Computed values

At the HSE03 level, ordered Hg0.75Zn0.25Se0.5Te0.25S0.25 (Pm) (remark: doubtful: it includes the strain energy of another functional's geometry) shows a Hg3ZnSe2Te2–Hg3ZnSe2S2 mixing energy (Pm endmembers as reference) of 18.02 meV atom⁻¹.